crystal; system; method; remark; result
Bi_6 on a bare (110)-oriented rutile TiO2 substrate; lowest heaped or upright form; r2SCAN+rVV10; depends on the slab's thickness; "shortest Bi-Bi internuclear distance in the cluster 2.93 Å; shortest bond length to surface O 2.18 Å; total Bader charge of the cluster 1.51 e; net Hirshfeld spin moment of the cluster 0.0 Bohr magnetons; cluster–support adhesion energy, E_adh (gas-phase cluster fixed in the adsorbed geometry as reference, positive for binding) 3.01 eV"
a 2-atom Bi cluster on Al(111); lowest flat-lying form; r2SCAN+rVV10; -; "shortest Bi-Bi internuclear distance in the cluster 3.16 Å; shortest bond length to surface Al 2.79 Å; net Hirshfeld spin moment of the cluster 0.0 Bohr magnetons; cluster–support adhesion energy, E_adh (gas-phase cluster fixed in the adsorbed geometry as reference, positive for binding) 3.88 eV"